* PbSn2ZnSe2S2 [Cm, #8]: HSE06 atomic volume 27.3 Å3/atom